As2 Ga7 P3 Sb2 (space group Cm), substitutional Ge on the Ga site (site 3 of 7), with 7.14% germanium by r²SCAN → theoretical largest eigenvalue gap in the neighborhood of the Fermi level 0.484 eV, theoretical electronic gap between occupied and empty levels 0.000 eV
Ga1 Mg2 Mn1 N4 (space group Pmn21), neutral missing N atom (site 3 of 3), cell size N_atoms = 32 by GGA-PBEsol → M_tot per cell 9 μB, largest single-site spin moment (m_max) 2.086 μB
C2 Mo1 Ti1(10-10) surface (space group R-3m), 5.3 Å slab by BEEF-vdW → N(E) within ~0.2 eV of EF 0.572 states/eV per atom
IrO2 (space group Pa-3), Zn substituting for Ir, 1 in 16 by HSE → N(E) within ~0.4 eV of EF 0.462 states/eV per atom
ZrTiMoPd (space group F-43m), neutral Mo vacancy, 32-atom cell, from the pure elements by GGA-PBEsol → defect formation enthalpy ΔHf 1.02 eV
In3 S4 Se2 Y3 (space group P1) by DFT-LDA (remark: doubtful) → electron band mass 0.39 m0
perovskite YTiO3, substitutional W on the Ti site, site fraction 1/8 by r²SCAN (remark: doubtful: differences from other cells or methods may come from unequal k-meshes, smearings or other settings) → largest single-site spin moment (m_max) 1.453 μB
Ag1 Cu3 Ti2(11-20) surface (space group P3m1), 5.4 Å slab by vdW-DF2 (remark: doubtful: it includes the strain energy of another functional's geometry) → surface energy γ 0.99 J/m2
Mo3 S6 Se2 V1 (space group Cm), neutral missing Se atom (site 2 of 2), 24-site supercell, all Δμ = 0 relative to the elemental phases by mBEEF (remark: doubtful: it includes the strain energy of another functional's geometry) → defect formation enthalpy ΔHf 2.42 eV
Ni3Si4 (space group R-3m), (11-20) surface, 9.0 Å film by HSE → WF 4.92 eV
Mo2 Ta1 Ti1(110) surface (space group Cmcm), 10.3 Å slab by HSE (remark: doubtful: it includes the strain energy of another functional's geometry) → surface energy γ 2.98 J/m2
Co1 Pt1, film, in (10-10) orientation,, t ≈ 9 Å, outermost Pt atoms replaced with Ni by GGA-PBEsol → mean NN distance 2.466 Å, thickness excluding van der Waals radii 7.018 Å, substituent–host nearest-neighbor distance in the film 2.475 Å
C1 Cl1 Gd2(11-20) surface (space group R-3m), 5.5 Å slab by GGA-PBEsol → WF 2.86 eV
K1 S5 Ta1 (space group P21/c), neutral missing S atom (site 5 of 10), cell size N_atoms = 56 by RS-DDH → theoretical largest eigenvalue gap in the neighborhood of the Fermi level 2.253 eV, theoretical electronic gap between occupied and empty levels 2.253 eV
Cu1 F1 Sr1 Te1 (space group P4/nmm), substitutional Sb on the Te site, site fraction 1/8 by HISS → theoretical largest eigenvalue gap in the neighborhood of the Fermi level 2.213 eV, theoretical electronic gap between occupied and empty levels 0.000 eV, largest single-site spin moment (m_max) 0.192 μB
BaPdAg2 (space group R-3m), (11-20) surface, 6.9 Å film by GGA-PBEsol → N(E) within ~0.2 eV of EF 0.564 states/eV per atom